DFT results

gas-phase dissociative ionization e⁻ + MoCp(OH) → Mo(OH)⁺ + Cp + 2 e⁻
functional: r2SCAN-D4//ωB97X-D3(BJ)
remark: not checked against measurements
0 K thermochemical limit for the reaction: 11.54 eV

SiMe4 adsorbed on Ru(0001), with a quarter layer of O in hcp hollows (2×2), undissociated, 0.99 molecules/nm²
functional: r2SCAN+rVV10
remark: not checked against measurements
adsorption energy E$_{ads}$ (negative = exothermic): -0.82 eV

Si–C bond cleavage by aqueous F⁻ in the low-k organosilicate cluster model SiF$_{3}$-CH$_{3}$, 1 further explicit water, etchant at 1 mol/L, associative path
functional: ωB97M-V/C-PCM//B3LYP-D4
remark: this method missed its lab check; with so few waters the separated reactants lie too high, so the etchant seems too reactive
Gibbs energy of activation at 25 °C taken as the largest increase from the reactants or any preceding minimum: 129.3 kJ mol⁻¹
decadic logarithm of the Eyring–Polanyi rate per bond in s⁻¹ at 25 °C with etchant at 1 mol dm⁻³: -9.9

monoclinic (P21/c) Hf$_{0.5}$Zr$_{0.5}$O$_{2}$ with Gd on 12.5% and Ce on 6.25% of cation sites and compensating vacancies on 3.12% of O sites, 0 GPa, Hf$_{13}$Zr$_{13}$Gd$_{4}$Ce$_{2}$O$_{62}$ quasirandom supercell, single configuration
functional: DFT-HSE06
remark: not checked against measurements; 4f levels left out
calculated band gap (counting any defect levels): 3.67 eV

Al at the Σ5 (310)[001] symmetric tilt grain boundary in fcc Rh, substitutional (Rh replaced), solute loading 1.09 atoms per nm²
functional: PBEsol + Landauer transport
remark: the same calculation in r2SCAN missed its lab check on pure metals' clean boundaries; may not be converged
increase in resistance-area product over the clean boundary: 0.016 fΩ m²
specific resistance: 0.559 fΩ m²
mean electron reflectance: 56.8 %
G/A (Landauer): 1.016 ×10¹⁵ S/m²

cubic yttrium oxide (space group Ia$\bar{3}$, #206), $\mathrm{H_{i}}$–$\mathrm{Vac_{Y}}$ complex, charge -2, on the Y site with 6 O at 2.25 to 2.33 Å, atom: Y with 6 O at 2.15 to 2.39 Å, 3.4 Å from the defect
functional: DFT-r2SCAN
Y Bader charge q (ground state): 2.20 e
shift in the QTAIM atomic charge of Y from its value in the defect-free crystal: -0.01 e

gaseous Zr(SiH3)4, name: tetrakis(silyl)zirconium
functional: binary-encounter-Bethe (BEB) theory on Hartree-Fock orbitals with an ωB97M-V threshold
remark: not checked against measurements; Hartree-Fock's electronic state may differ from DFT's
total cross section for ionization by electron impact at 70 eV: 23.3 Å²
total cross section for ionization by electron impact at 100 eV: 21.5 Å²
total cross section for ionization by electron impact at 200 eV: 15.8 Å²
total cross section for ionization by electron impact at 500 eV: 8.72 Å²
total cross section for ionization by electron impact at 1000 eV: 5.16 Å²

P21/c monoclinic phase of Hf$_{0.5}$Zr$_{0.5}$O$_{2}$ with Sc dopants at 12.5% of cation sites and charge-neutralizing O vacancies at 3.12% of sites, 0 GPa, Hf$_{14}$Zr$_{14}$Sc$_{4}$O$_{62}$ quasirandom supercell, single configuration
functional: DFT-PBEsol
mean static relative permittivity at constant strain: 18.8
smallest eigenvalue of the static ε$_{r}$ tensor at zero strain change: 16.1
intermediate principal clamped static permittivity ε^S: 19.6
largest principal static dielectric constant at fixed strain: 20.6